NiAs-type NbS (-1.5% [112̄0] uniaxial strain) was studied in r²SCAN, where its N(E) within ~0.2 eV of EF equals 0.654 states/eV per atom, its average Fermi velocity equals 5.373 10⁵ m/s, its energy relative to the unstrained structure equals 1.733 meV per atom and its uniaxial stress σ (positive in tension) equals -2.437 GPa.
CoRhAs₂ (space group Pmc2₁, orthorhombic) was studied in PET-OMat-S (machine-learned potential), where its Debye temperature ΘD from the average sound velocity equals 369.3 K.
La₄Ag₅Au (space group Amm2, orthorhombic) was studied in GGA-PBEsol, where its Debye temperature ΘD from the average sound velocity equals 163.9 K.
Within HSE, 1:2 ordered perovskite Ba₃MgTa₂O₉ (at 6 gigapascals) is found to have a calculated Eg (direct) of 5.103 eV.
Within GW (G₀W₀@PBE), Na₃TaF₈ (space group C2/c, monoclinic) ((100)-plane biaxial strain: +1%) is found to have a calculated energy band gap of 9.03 eV.
Within r²SCAN, CsTaCl₃ (space group P6₃/mmc, hexagonal) is found to have a formation energy from the elements of -1.44 eV per atom.
ZrGeW2Si2 (space group Amm2) was studied in r²SCAN, where its calculated density equals 10.41 g/cc, its nearest-neighbor distance averaged over all atoms equals 2.610 angstrom, its length of lattice vector a equals 3.596 angstrom, its lattice parameter b equals 4.233 angstrom, its unit-cell edge length c equals 12.31 angstrom and its Zr-site bond length averaged over the 10 nearest neighbours equals 2.763 angstrom.
Within optB86b-vdW, Sc₄PdPt₂Ga (space group R3̄m, rhombohedral) is found to have a N(E) within ~0.2 eV of EF of 0.606 states/eV per atom.
C₆H₆GaIO₂ (space group P1̄, triclinic) was studied in HSE03, where its calculated energy band gap equals 4.06 eV.
L12 MnPt3 (space group Pm-3m) was studied in BLYP, where its N(E) within ~0.2 eV of EF equals 0.885 states/eV per atom, its average Fermi velocity equals 3.725 10⁵ m/s, its DOS spin polarization near EF equals 10.80 %, its arithmetic mean of the Voigt and Reuss shear moduli equals 57.11 GPa, its Hill-averaged Young's modulus equals 153.9 GPa and its elastic modulus C11 equals 221.9 GPa.
Within HSE, K₂Na₂CuPdS₄ (space group Cm, monoclinic) is found to have a calculated energy band gap of 0.00 eV.
Within EAM (force field), TiCo₇ (space group P6̄m2, hexagonal) (remark: without LO-TO splitting) is found to have a highest phonon wavenumber at q = 0 (without LO–TO splitting) of 352 cm^-1.
Within r²SCAN, V₄InAlC₂ (space group P6̄m2, hexagonal) (at 9 gigapascals) is found to have a length of lattice vector a of 2.904 angstrom, a unit-cell edge length c of 13.13 angstrom, a calculated density of 6.396 g/cc, a nearest-neighbor distance averaged over all atoms of 2.189 angstrom, a distance from carbon to the closest atom in its first coordination shell of 1.995 angstrom and a distance from carbon to the furthest atom in its first coordination sphere of 2.007 angstrom.
Within MN12-SX, gahnite (ZnAl₂O₄) ([001], [110] shear strain component = +1.5%) is found to have a calculated Eg (direct) of 5.915 eV.
AsOF (space group Cc, monoclinic) (at 8 gigapascals) was studied in rVV10, where its calculated Eg (direct) equals 3.719 eV.
TaNiCo₄ (space group F4̄3m, cubic) (in the unit cell of TaIrCo₄) was studied in HSE (remark: doubtful: the cells may be in different spin or electronic states, so their differences needn't come from the stated change), where its N(E) within ~0.2 eV of EF equals 0.257 states/eV per atom, its DOS spin polarization near EF equals -7.03 % and its largest single-site spin moment (m_max) equals 1.909 μB.